DFT results

compound, functional, remark, result
amorphous Hf83Lu17 oxynitride with 50% N, r²SCAN+rVV10, a learned potential made the glass, volumetric mass density 10.16 g cm⁻³; Young's modulus 164 GPa; avg. CN of cations 5.88; mean bond length 2.162 Å; ΔE_f -2.71 eV per atom
amorphous Nb50La30Al20 oxide, r2SCAN, a learned potential made the glass, DC dielectric constant 20.3
"SiZrBCaOxNy glass (Si:Zr:B:Ca = 80:9:6:5, O:N = 25:75)", r2SCAN, a learned potential made the glass, DC dielectric constant 9.09
Ag0.23As0.23S0.54 glass, r²SCAN with HSE06's shift, "a learned potential made the glass; this method failed a lab check: Tauc gap, between like materials", theoretical E_g (Tauc) 1.72 eV